formula, space group, functional, result
orthorhombic Pd6Ag5As, "Immm, no. 71", r2SCAN, volume-normalized absorption cross section of a small nanosphere in water (400–700 nm) 22 μm²/μm³; volume-normalized absorption cross section of a small nanosphere in water (700–1350 nm) 5.0 μm²/μm³
C13H15O4P, P21, r²SCAN+rVV10, incompressibility 15 GPa